Simulation summary

## 180° domain wall on (100) in polar orthorhombic (Pca21) HfO2, with the tetragonal pattern reversed and the polar layers in register, strained across the polar axis by 0% along a and +1.5% along b
r2SCAN+rVV10 results
remark: not checked against measurements
EDW: 301.7 mJ/m²
barrier per unit wall area for the whole wall to advance one step, oxygen through the cation plane: 19.1 mJ/m²
field that removes the barrier for the whole wall to move at 0 K (with oxygen crossing the cation plane): 2.5 MV/cm
ΔP across the wall, with O crossing the cation plane: 136.8 μC cm⁻²
excess length normal to the domain wall: -5 pm

## otherwise H-covered Si(001)-2×1, strained by +3.0% in its plane, reaction Cl* + H* → HCl(g) (recombinative desorption) with one atom from each of two neighbouring top atoms that aren't dimerised (SiH-Cl and SiH-H), 2.51 nm² cell
ωB97M-V//r2SCAN+rVV10 with a CCSD(T) cluster correction results
remark: not checked against measurements
net reaction energy to the desorbed, separated products: 1.02 eV
reaction energy to the adsorbed products, before desorption: 0.87 eV
product desorption energy: 0.14 eV

## WCl5 on unpassivated, bare Ru(0001), adsorbed as the whole molecule, 0.99 per square nanometre
r2SCAN+rVV10 results
remark: at best metastable, as a reacted form is lower in r2SCAN+rVV10
surface deformation energy: 0.36 eV
adsorbate distortion energy: 2.47 eV
ΔE_int of the deformed adsorbate and slab: -8.16 eV
adsorption energy contribution from nonlocal vdW correlation: -0.98 eV
ΔZPVE upon adsorption: 0.02 eV
ω_max of the adsorbate (harmonic): 340 1/cm

## underdense amorphous InGaZnO4 of density 5.53 g/cm³, Zn atom (bonded to 5 O; 3.20 Å from the defect) at interstitial H (charge -1; as a hydroxyl; nearest metals In at 2.5 Å, In at 2.7 Å, Ga at 2.9 Å, In at 3.0 Å and Ga at 3.0 Å)
r2SCAN meta-GGA results
remark: such values missed their lab check; a learned potential made the glass; it may ionize in a larger cell; metals trap two of the electrons, and in HSE06 such forms are almost never as stable as charge +1
zinc-67 quadrupolar coupling C_Q: 16.1 MHz
quadrupole asymmetry parameter η: 0.58